We ran DFT-HSE06 on MgAgInTe<sub>3</sub> [No. 1] and found that its lattice parameter along the a axis is 4.579 Å, its lattice parameter b is 6.509 Å, its cell parameter along the c axis is 7.926 Å, its D<sub>calc</sub> is 5.115 g cm⁻³, its ⟨d<sub>NN</sub>⟩ is 2.781 Å and its mean Ag–neighbor distance (4 nearest neighbors) is 2.811 Å. We ran DFT-HSE06 on the (10-10) surface of BeZn2STe2 [P63mc] (3.5 Å film) and found that its electron affinity (EA) is 2.8 eV. When the (100) surface of Ir3Zn [I4/mmm] (7.6 Å film) is calculated with DFT-HSE06, the computed band-gap energy is 0.0 eV. When a neutral H interstitial in SrAg5Al7 [Cm] (26-atom cell) is calculated with r2SCAN+D3(BJ)+SOC, the density of electronic states g(E) within roughly 0.4 eV on either side of the Fermi level is 0.234 states/eV per atom.